Mg4S3Te in P3m1; GGA-PBEsol; formation energy: -1.2 eV atom⁻¹
PbSiCSn in P3m1; LDA (remark: doubtful: it includes the strain energy of another functional's geometry); formation energy: 0.5 eV atom⁻¹
Y2Mn11Co6C3 in R-3m; GGA-PBE; formation energy: 0.0 eV atom⁻¹
TiWSi in P3m1, no. 156; r²SCAN; formation energy: 0.1 eV atom⁻¹
IrNiGe₂ in Pmc2₁, no. 26; PET-OMat-S (machine-learned potential); formation energy: -0.3 eV atom⁻¹
YSi₂TaO₈ in I4̄m2, no. 119; LDA; formation energy: -3.4 eV atom⁻¹
39R-SiC in R3m; GGA-PBE (remark: doubtful: it includes the strain energy of another functional's geometry); formation energy: -0.3 eV atom⁻¹ [experiment: SiC (β, cubic, F-43m): formation enthalpy = -65.3 kJ/mol (298 K)]
HfVCl8 in P2; PET-OMat-S+D3(BJ) (machine-learned potential); formation energy: -1.8 eV atom⁻¹
WMo in Cmmm, no. 65; GGA-PBE; formation energy: 0.0 eV atom⁻¹
BiFeVO₅ in P1̄, no. 2; PBE+U; formation energy: -2.0 eV atom⁻¹
MoSeTe in P-6m2; LDA; formation energy: -0.5 eV atom⁻¹
Ti₂IrCu in P4/mmm, no. 123; GGA-PBEsol; formation energy: -0.5 eV atom⁻¹